PBEsol run on Ga2Sn4BiAs in P1 finished: density of states N(E) averaged over approximately EF ± 0.4 eV = 0.192 states/eV per atom, energy relative to the I-4 ordering = 3.596 meV atom⁻¹
r2SCAN+rVV10 run on Nb2Sn3SSe9 in P3m1 finished: density of states N(E) averaged over approximately EF ± 0.4 eV = 0.282 states/eV per atom
r²SCAN run on Ti6CuRhPt4 in Cmmm finished: density of states N(E) averaged over approximately EF ± 0.4 eV = 0.999 states/eV per atom, energy relative to the I4/mmm ordering = -1.777 meV atom⁻¹
r²SCAN run on Pt2PdNi4 in R3m, spin polarization neglected finished: density of states N(E) averaged over approximately EF ± 0.4 eV = 1.935 states/eV per atom